Computed values

- exchange reaction Pt(CH3)2(CO)2(g) + SiCl(CH3)3(g) → Pt(CH3)Cl(CO)2(g) + Si(CH3)4(g): CCSD(T)//ωB97X-D3(BJ) (remark: not checked against measurements) molar reaction enthalpy ΔrH at T = 298 K 15.1 kJ mol⁻¹
- exchange reaction TiBr4(g) + GeH4(g) → TiHBr3(g) + GeH3Br(g): r2SCAN-D4//ωB97X-D3(BJ) (remark: not checked against measurements) molar reaction enthalpy ΔrH at T = 298 K 115.8 kJ mol⁻¹
- the gas-phase ligand exchange W((CH3)3CN)2(N(CH3)2)2 + AlH3 → WH((CH3)3CN)2(N(CH3)2) + AlH2(N(CH3)2): PBE0-D3(BJ)//ωB97X-D3(BJ) (remark: not checked against measurements) molar reaction enthalpy ΔrH at T = 298 K -32.1 kJ mol⁻¹
- formation of NbCl4 and GeH3Cl from NbCl5 and GeH3 via gas-phase abstraction: PW6B95-D3(BJ)//ωB97X-D3(BJ) (remark: the same calculation in ωB97M-V missed its lab check on transition metals' reaction enthalpies) molar reaction enthalpy ΔrH at T = 298 K -127.2 kJ mol⁻¹
- exchange reaction MoH2(O)Cl2(g) + AlH3(g) → MoH3(O)Cl(g) + AlH2Cl(g): r2SCAN-D4//ωB97X-D3(BJ) (remark: not checked against measurements) molar reaction enthalpy ΔrH at T = 298 K -68.8 kJ mol⁻¹
- exchange reaction RhH2F4(g) + AlH3(g) → RhH3F3(g) + AlH2F(g): PW6B95-D3(BJ)//ωB97X-D3(BJ) (remark: not checked against measurements; a species has a lower, rearranged form; a species is a high-lying quartet, not what would really form) molar reaction enthalpy ΔrH at T = 298 K -315.1 kJ mol⁻¹